CaPt₅P₂ [Immm]; r2SCAN; interband ε_2 at 0.5 eV 61; interband ε_2 at 0.75 eV 37; interband ε_2 at 1 eV 29; interband ε_2 at 1.25 eV 23; interband ε_2 at 1.5 eV 16; interband ε_2 at 2 eV 16
Ba₂PuTiO₆ [Fm3̄m]; r2SCAN+U; size of the spin moment per plutonium atom with spin-orbit interaction included 3.35 μB; total spin magnetic moment with spin-orbit coupling 3.84 μB per formula unit
Hf₄Fe₄Ge₇ [I4/mmm]; r2SCAN; slope of ln(magnetic moment) vs. ln(volume) 1.73; bulk modulus (K) 140 GPa
Y₂Pt₃ [C2/m]; r2SCAN; Y 4d PDOS at E_F (states/eV/Y atom) 0.55; Pt 5d PDOS at E_F (states/eV/Pt atom) 0.22
CsCl-type GdZn; r2SCAN; average Gd Bader charge 1.19 e; average Zn Bader charge -1.19 e
Li6B4O9 [P21/c]; r2SCAN; CBM effective mass 0.66 m_e
ScIr₄B₄ [P4₂/nmc]; r2SCAN; mean Bader atomic volume of scandium 10.4 Å^3; mean Bader atomic volume of iridium 16.6 Å^3; mean Bader atomic volume of boron 6.9 Å^3
HfNbN [P3m1]; r2SCAN; unscreened Drude plasma energy 2.80 eV; lowest of the three principal unscreened plasma energies 2.59 eV; energy of the lowest plasmon mode 18.37 eV; interband absorption edge 0.30 eV; percentage of solar radiation absorbed by an opaque slab 45 %; VLT (10 nm film) 22 %
V₂RhAu [P4/mmm]; r2SCAN; theoretical energy gap 0.0 eV
PbMnO(BO3) [Pnma]; r2SCAN+U; m*_DOS (electrons) 1.4 m_e; effective DOS N_c (T = 300 K) 4.1e+19 cm^-3; energy separation to the next conduction band of the same spin 0.00 eV; energy distance to the bottom of the conduction band of opposite spin 1.17 eV; hole mass 1.5 m_e; density of states effective mass of holes 0.96 m_e
SrPb₂MgCl₈ [P2/m]; r2SCAN+rVV10; principal EFG component V_zz at the Mg site 0.161 ×10²¹ V/m²; magnesium electric field gradient (EFG) asymmetry parameter 0.99; magnitude of the Mg quadrupole coupling constant 0.772 MHz; highest zero-field quadrupole resonance frequency of the Mg nuclei 0.205 MHz
TlMoBr₆ [P1̄]; r2SCAN+U+rVV10; occupied Br 4p band centre relative to the VBM -1.92 eV